## Nb₇Ir₂₂Zn₇ (#47)
r²SCAN results
magnetic moment: 0.00 μB/atom